{"compound": "monoclinic TaNbC2", "space_group": "P2/m", "method": "DFT (PBEsol)", "density of electronic states g(E) within roughly 0.4 eV on either side of the Fermi level [states/eV per atom]": 0.329}
{"compound": "monoclinic In5Al3As8", "space_group": "Pm", "system": "V_Al^{0} defect (site 3 of 3), vs. pure elements, 32 atoms/cell", "method": "DFT (LDA)", "formation enthalpy [eV]": 3.7}
{"compound": "MnCr2TeO8", "space_group": "Cmmm", "system": "(100) surface, 9.5 Å film", "method": "r2SCAN+rVV10", "remark": "not the ground state", "magnetization M [Bohr magnetons per atom]": 0.6}
{"compound": "tetragonal Ti2WRu", "space_group": "P4/mmm", "system": "(110)-oriented surface, 4.3 Å thin film", "method": "optB88-vdW", "density of electronic states g(E) within roughly 0.2 eV on either side of the Fermi level [states/eV per atom]": 1.235}
{"compound": "hexagonal YbMgSn", "space_group": "P-62m", "system": "(10-10)-oriented surface, 19.5 Å thin film", "method": "hybrid DFT (HSE06)", "calculated band gap E_g [eV]": 0.0}
{"compound": "tetragonal Ta2Nb5", "space_group": "I4/mmm", "system": "(110)-oriented surface, 11.6 Å thin film", "method": "r2SCAN+D3(BJ)+SOC", "calculated band gap E_g [eV]": 0.0}
{"compound": "M-type GdTaO4", "space_group": "C2/c", "system": "Au substituting for Ta, 1 in 4", "method": "hybrid DFT (HSE06)", "calculated electronic gap between occupied and empty levels [eV]": 2.897, "total spin moment m_s of the cell [μB]": 28, "largest on-site spin moment [μB]": 6.929}
{"compound": "cubic WMnFeAl", "space_group": "F-43m", "system": "(110)-oriented surface, 8.2 Å thin film", "method": "SOGGA", "density of electronic states g(E) within roughly 0.2 eV on either side of the Fermi level [states/eV per atom]": 0.820, "spin polarisation in the vicinity of the Fermi level [%]": -32.45, "largest on-site spin moment [μB]": 2.464}
{"compound": "ZrRuIn", "system": "thin (010)-oriented layer, ~12 Å slab cut parallel to {001} of the tetragonal parent structure, with Zn occupying the outermost In sites", "method": "DFT (PBEsol)", "density of electronic states g(E) within roughly 0.2 eV on either side of the Fermi level [states/eV per atom]": 0.715}
{"compound": "La2Rh2Au", "space_group": "Cmmm", "method": "MGGAC", "calculated band gap E_g [eV]": 0.0}
{"compound": "hexagonal HCoOCl", "space_group": "P63mc", "system": "(11-20)-oriented surface, 6.6 Å thin film", "method": "DFT (PBEsol)", "largest on-site spin moment [μB]": 2.440}
{"compound": "tetragonal PtIn5", "space_group": "I4/mcm", "system": "V_In^{0} defect (9-fold site), 24-atom supercell", "method": "optPBE-vdW", "remark": "doubtful", "density of electronic states g(E) within roughly 0.4 eV on either side of the Fermi level [states/eV per atom]": 0.360}
{"compound": "ScHfAg", "space_group": "Pnma", "method": "DFT (r2SCAN)", "density of electronic states g(E) within roughly 0.4 eV on either side of the Fermi level [states/eV per atom]": 1.006}
{"compound": "cubic NbMoCr4", "space_group": "F-43m", "system": "Mo_Cr^{0} defect, vs. pure elements, 24 atoms/cell", "method": "hybrid DFT (HSE06)", "remark": "doubtful: it includes the strain energy of another functional's geometry", "formation enthalpy [eV]": -0.8}
{"compound": "tetragonal TaMo2CrN2", "space_group": "P4mm", "system": "V_N^{0} defect (next to 4 Cr, 1 Mo and 1 Ta), 24-atom supercell", "method": "DFT (r2SCAN)", "remark": "doubtful", "mean outward NN displacement Δr around the defect [Å]": -0.001, "max. displacement of host atoms [Å]": 0.144}
{"compound": "Cd3Hg4STe6", "space_group": "P1", "method": "hybrid DFT (HSE06)", "calculated maximum bandgap in the neighbourhood of the Fermi energy [eV]": 0.546, "calculated electronic gap between occupied and empty levels [eV]": 0.546}